Computed values

crystal	space group	functional	remark	result
TiNiRhSn	#216	r²SCAN	-	plasma frequency 3.29 eV; rms Fermi velocity 2.69 ×10⁵ m/s; resistivity times mean free path 12.7 ×10⁻¹⁶ Ω m²
V2WSi6	C222	r²SCAN	metallic, and in good metals electrons carry most of the heat	electronic thermal conductivity by Wiedemann Franz at 300 K 17 W/(m K); bulk over shear modulus 1.19; longitudinal sound speed 8.07 km/s; transverse sound speed 5.08 km/s; mean sound speed 5.60 km/s; Debye temperature 712 K; minimum lattice thermal conductivity 1.9 W/(m K)
Ba2Au4Ge5	#69	r²SCAN	-	mean Bader basin volume (Ba) 26.5 Å³; mean Bader basin volume (Au) 24.5 Å³; mean Bader basin volume (Ge) 20.9 Å³
ZrTi2O	#65	r²SCAN	-	width of hyperbolic range 0.00 eV; mean interband ε2 from 800 to 2500 nm 29
NbNi12Al3	#123	r²SCAN	-	volume 11.2 Å³/atom
NaPtCd2	#225	r²SCAN	-	volume 18.6 Å³/atom
Ba3O2(AsO4)	#36	r²SCAN	-	energy above hull 103 meV/atom; cohesive energy 5.01 eV/atom; density 4.89 g/cm³
Na6Hf2O7	P-1	r²SCAN	-	field gradient Vzz (Hf) 15.9 ×10²¹ V/m²; field gradient's asymmetry (Hf) 0.29; quadrupole coupling size (Hf) 1293 MHz; highest NQR line (Hf) 275 MHz
TiTa2Si6	#21	r²SCAN	-	elastic constant (C11) 387 GPa; elastic constant (C12) 56.8 GPa; elastic constant (C13) 67.9 GPa; elastic constant (C22) 373 GPa; elastic constant (C23) 84.9 GPa; elastic constant (C33) 465 GPa
LuRhGe	#62	r²SCAN	-	electrons per atom (filled shells, Lu 5d) 2.1; band centre from the Fermi level (filled shells, Lu 5d) -2.88 eV; electrons per atom (filled shells, Lu 4f) 14; band centre from the Fermi level (filled shells, Lu 4f) -4.81 eV; electrons per atom (filled shells, Rh 4d) 8.3; band centre from the Fermi level (filled shells, Rh 4d) -2.81 eV
LiCu3S2	Ibam	r²SCAN	-	mean electron mass 0.28 m_e
Ca2NiZn3Ge4	#115	r²SCAN	-	nearest neighbours (Zn–Ge) 2.44 Å; nearest neighbours (Ni–Ge) 2.47 Å; nearest neighbours (Ca–Ge) 3.17 Å